First-principles data

According to DFT-LDA, monoclinic CdMg3O4 (C2/m, monoclinic) has an electron band mass of 0.29 m_e.
According to r2SCAN-L, monoclinic V2Mg2O7 (C2/m, monoclinic) (remark: doubtful) has an electron band mass of 2.35 m_e.
At the DFT (PBEsol) level, monoclinic In2S2Se (Cc, monoclinic) shows an electron band mass of 0.15 m_e.
At the r2SCAN+D3(BJ)+SOC level, orthorhombic Mg3STe2 (Imm2, orthorhombic) shows an electron band mass of 0.24 m_e.
According to PBEsol+D3, orthorhombic SrBaO4 (Cmmm, orthorhombic) has an electron band mass of 0.56 m_e.
At the OFR2 level, trigonal RhKO2 (P-3m1, trigonal) shows an electron band mass of 1.04 m_e.
At the OFR2 level, trigonal Ag2CaSe2 (P-3m1, trigonal) shows an electron band mass of 0.12 m_e.
At the DFT (PBEsol) level, La3YAl4S12 (Pm) (remark: doubtful) shows an electron band mass of 1.17 m_e.
According to TASK, CdSnS2 (P63mc) has an electron band mass of 0.37 m_e.
At the DFT (PBEsol) level, Ga4Al3P7 (R3m) shows an electron band mass of 0.37 m_e.
According to r2SCAN+D3(BJ)-ATM, SbGaO3 (Pcca) has an electron band mass of 0.37 m_e.
At the AM05 level, tetragonal Ba4SbTe2Cl (I4/mmm, tetragonal) (remark: doubtful) shows an electron band mass of 0.33 m_e.
At the r2SCAN meta-GGA level, triclinic Sr2Se5S (P1, triclinic) (remark: doubtful) shows an electron band mass of 0.35 m_e.
According to MS-PBEl, rhombohedral HgCaBr2 (R-3m, rhombohedral) (remark: doubtful: it relaxed to a cell whose proportions differ from the given one's by over 8%) has an electron band mass of 0.57 m_e.
According to DFT-LDA, InAl4P2Sb3 (Cm) (remark: doubtful) has an electron band mass of 0.32 m_e.
According to DFT (PBEsol), rhombohedral RbClF2 (R-3m, rhombohedral) has an electron band mass of 1.33 m_e.